First-principles data

formula; space group; system; functional; remark; result
La6 N1 O5; C2/m; -; GGA-PBEsol; -; wavenumber of the lowest-lying optical phonon at the Brillouin zone centre (negative if imaginary) 108.9 cm-1
Hf1 O8 Zr3; C222; point defect Hf_i×, supercell of 36 atoms; r²SCAN+D3(BJ); doubtful: a label or description may not fit the structure that was computed; "calculated max. energy gap near EF 3.194 eV; calculated occupied-unoccupied gap 0.550 eV"
niobium(III) oxide; C2/c; point defect Ta_Nb, x_Ta = 25%; PBEsol+DMFT; -; "largest screened d-shell local moment in the paramagnetic phase 0.077 μ_B; max. d-shell μ_inst 1.513 μ_B"
Sn5Si4Ge; Cm; -; HSE; doubtful: it includes the strain energy of another functional's geometry; formation enthalpy 0.14 eV per atom
AgCu3In; P-1; (001) surface, 6.1 Å film; HSEsol; -; electron work function 4.09 eV
Pd2 Pt1 Sn3 Y3(10-10) surface; P-62m; slab thickness = 19.3 Å; r²SCAN+SOC; -; N(E) within ~0.2 eV of EF 0.447 states/eV per atom
Sc1 Se2; P-1; 2D slab, thickness of 3 layers; PET-OMAD-S+D3(BJ) (machine-learned potential); -; cleavage energy 0.76 J/m²
Sb2SSe2; R3m; sheet, 3 layers; rVV10; doubtful; valence band maximum below the vacuum level 6.02 eV
Cu3 Ga4 Ge1 Sr2; P-4m2; -; HSE; -; K0 62 GPa
Be1 Ge1 P4 Sn1 Zn1; I-4; -; r²SCAN; -; "directionally averaged hole effective mass (harmonic mean) 0.230 m₀; GH 54.35 GPa; isotropic Young's modulus in the Voigt–Reuss–Hill (VRH) scheme 133.6 GPa; second-order elastic constant C11 131.9 GPa; second-order elastic constant C12 56.01 GPa; second-order elastic constant C13 56.63 GPa"
Co1 Pd5; Cmmm; -; LDA; -; "N(E) within ~0.2 eV of EF 1.474 states/eV per atom; near-EF spin polarization -53.95 %; maximum atom-resolved spin moment 2.102 μ_B"
Al2 Cu3 Y2; C2/m; -; GGA-PBEsol; -; mean atomic volume 17.7 Å3/atom
Al5 Ni1 Pd1 Sr1(100) surface; Imm2; slab thickness = 10.1 Å; GGA-PBEsol; -; surface energy γ 1.41 J/m²
In2Si2TeS5; -; sheet; vdW-DF3-opt2; doubtful; conduction band minimum below the vacuum level 4.73 eV
Ag5 La3 Zn6; C2/m; point defect Va_La× (18-fold site), supercell of 28 atoms; GGA-PBEsol; -; N(E) within ~0.4 eV of EF 0.550 states/eV per atom
C2 Ge2 Si3 Sn1; Fmm2; -; GGA-PBEsol; -; N(E) within ~0.4 eV of EF 0.260 states/eV per atom
SrRh2Zn; -; (11-20) film, about 11 Å thick (on the ordered crystal's own axes), with Co for the outermost Rh; GGA-PBEsol; -; net magnetization 0.35 μ_B/atom
Al3 Ga2 Mg2; C2/m; point defect In_Ga, substituted fraction x = 1/8; GGA-PBEsol; -; N(E) within ~0.4 eV of EF 0.313 states/eV per atom
Cr3Si-type triniobium aluminide; -; point defect Mo_Nb, substituted fraction x = 1/24; PET-OMAD-S (machine-learned potential); -; ΔE_sub -0.07 eV
Ag4 Cu3(100) surface; I4mm; slab thickness = 7.1 Å; PET-OMat-S (machine-learned potential); -; surface energy γ 1.06 J/m²
MnCo2Al; P4/mmm; neutral Co vacancy, 32-atom cell; r²SCAN+rVV10; -; "N(E) within ~0.4 eV of EF 0.617 states/eV per atom; near-EF spin polarization 10.91 %; M_tot per cell 35.78 μ_B; maximum atom-resolved spin moment 3.286 μ_B"
Cu5 Ge1 Pd6; -; (010) slab, ~13 Å thick, indexed on the ordered crystal's axes; GGA-PBEsol; -; N(E) within ~0.2 eV of EF 0.323 states/eV per atom
C1 Cl2 N2 Pb2; C2/m; -; AM05; doubtful: it includes the strain energy of another functional's geometry; formation enthalpy -0.45 eV per atom
In2 Ir3 Zr2; R-3m; point defect Va_Zr×, 28 atoms per supercell, pure elements as reference; vdW-DF; doubtful: it includes the strain energy of another functional's geometry; energy of formation 3.37 eV
Lu2 Mg1 O6 Ti1(010) surface; P2_1/c; slab thickness = 11.1 Å; HSE; -; calculated band gap Eg 4.86 eV
C54 titanium digermanide(001) surface; -; slab thickness = 8.7 Å; LDA; doubtful: it includes the strain energy of another functional's geometry; surface energy γ 1.92 J/m²
Te8 Ti3 V1; R-3m; 2D slab, layer count 1; rVV10; -; "N(E) within ~0.2 eV of EF 0.640 states/eV per atom; near-EF spin polarization 40.41 %; maximum atom-resolved spin moment 1.434 μ_B"
cubic double perovskite Ba2YMoO6(110) surface; -; slab thickness = 8.8 Å; r²SCAN; -; "mean NN distance 2.137 Å; extent of the slab's atomic coordinates along the surface normal 8.366 Å; min. internuclear distance 1.780 Å"
YSc2Al6; P6/mmm; -; PET-OMat-S (machine-learned potential); -; mean atomic volume 19.3 Å3/atom
Rb2NbF6; P-3m1; -; r²SCAN; -; N(E) within ~0.4 eV of EF 0.829 states/eV per atom
RbKMgH4; I4mm; neutral K interstitial, 63-atom cell; GAM; -; "calculated max. energy gap near EF 3.235 eV; calculated occupied-unoccupied gap 0.000 eV"
Mn1 Pd14 W1; P4/mmm; point defect W_Pd× (site 3 of 5), supercell of 32 atoms; r²SCAN+rVV10; -; "N(E) within ~0.4 eV of EF 0.778 states/eV per atom; near-EF spin polarization 0.44 %; M_tot per cell 8.364 μ_B; maximum atom-resolved spin moment 4.225 μ_B"